Simulation summary

We ran DFT-r2SCAN on La3RuIn (space group P63/mmc) and found that its mean density of states in a window of roughly ±0.2 eV centred on E_F is 0.528 states/eV per atom. When a (010)-oriented monoclinic OsK2Cs2O4 surface (space group C2/m) (slab thickness = 12.8 Å) is calculated with r²SCAN+D3(BJ), the calculated VBM–CBM gap is 0.50 eV. When a Pb atom occupying a Ge lattice site (site 1 of 3) in monoclinic Sn2Ge3S2Se3 (space group Cm) (1/9 substitution) is calculated with DFT-r2SCAN (remark: doubtful: the cells may differ in a second way, such as a distortion that only some of them made, so their differences needn't come from the stated change), the calculated width of the largest electronic gap close to E_F is 0.831 eV and the calculated ε(lowest unoccupied) − ε(highest occupied) is 0.831 eV. We ran optB88-vdW on a neutral In interstitial in orthorhombic In4Se3S (space group Imm2) (vs. pure elements, 32 atoms/cell) (remark: doubtful: it includes the strain energy of another functional's geometry) and found that its energy of formation is 1.75 eV. We ran SG4 on a neutral missing Mg atom in tetragonal MgCa4 (space group I4/m) (supercell size: 25 atoms, chemical potential limit: Ca-rich) (remark: doubtful: it includes the strain energy of another functional's geometry) and found that its energy of formation is 0.65 eV. We ran DFT-HSE06 on tetragonal ZrCaO3 (space group I4/mcm) and found that its calculated VBM–CBM gap is 5.42 eV. When a neutral missing Al atom in trigonal Al3CrHf3Ge2 (space group P31m) (supercell size: 27 atoms) is calculated with vdW-DF-cx, the mean density of states in a window of roughly ±0.4 eV centred on E_F is 0.588 states/eV per atom, the DOS spin polarization near E_F is -14.22 %, the total spin moment per cell is 1.555 Bohr magnetons and the largest local magnetic moment (spin contribution) is 0.896 Bohr magnetons. When a Cl atom occupying a S lattice site in monoclinic In2NbTa2S6 (space group C2) (1/18 substitution) is calculated with PET-OMAD-S (machine-learned potential), the energy of substitution is 0.14 eV. When a neutral S vacancy (site 3 of 3) in Ba2ThCu2S5 (space group C2/m) (30-atom cell) is calculated with DFT-r2SCAN, the maximum atomic displacement in the host lattice is 0.616 angstrom. We ran DFT-r2SCAN on monoclinic SnPd6Ba2Sb (space group C2/m) and found that its mean density of states in a window of roughly ±0.4 eV centred on E_F is 0.419 states/eV per atom. We ran vdW-DF3-opt2 on a (10-10)-oriented rhombohedral W3V3Ge2 surface (space group R32) (slab thickness = 9.8 Å) and found that its mean density of states in a window of roughly ±0.2 eV centred on E_F is 0.854 states/eV per atom. When the (010) surface of YHOS (space group P21/m) (5.8 Å film) is calculated with DFT-r2SCAN, the E_vac − E_VBM is 4.98 eV. When a (001)-oriented tetragonal CaCs2F4 surface (space group I4/mmm) (slab thickness = 14.7 Å) is calculated with DFT-r2SCAN (remark: doubtful), the calculated direct gap E_g,dir is 6.248 eV. We ran TM on a (10-10)-oriented trigonal RhKTe2 surface (space group P-3m1) (slab thickness = 14.1 Å) and found that its electron affinity χ is 3.63 eV. When a (100)-oriented tetragonal CdLiCsTe2 surface (space group I-4m2) (slab thickness = 11.5 Å) is calculated with N12-SX, the electron affinity χ is 2.50 eV. We ran PET-OMat-S (machine-learned potential) on Mg5NiRh5P (space group P1) (far pair) and found that its energy change ΔE on forming the pair from isolated defects is 0.146 eV.